{"compound": "orthorhombic ordered K2LiAl0.5Ga0.5P2", "space_group": "I222, #23", "method": "HSE06", "remark": "doubtful: it includes the strain energy of another functional's geometry", "enthalpy of mixing ΔH_mix from the Ibam end members K2LiAlP2 and K2LiGaP2 [meV atom⁻¹]": 0.603}